Computed values

r²SCAN run on Mn4CuAl5 (P4/mmm, tetragonal) finished: volume = 13 Å³/atom
rVV10 run on LaTlI (P-3m1, trigonal) finished: bulk modulus = 27 GPa
r²SCAN run on HfRh2Ga (I4/mmm, tetragonal), neutral Rh-site vacancy, calculated in a cell of 32 atoms finished: density of states within about 0.4 eV of the Fermi level = 0.336 states/eV per atom
PBEsol run on PbSn2S2Se (Cmc21), (110) surface, 17.0 Å film (remark: doubtful: the cells may differ in a second way, such as a distortion that only some of them made, so their differences needn't come from the stated change) finished: calculated band gap = 0.8 eV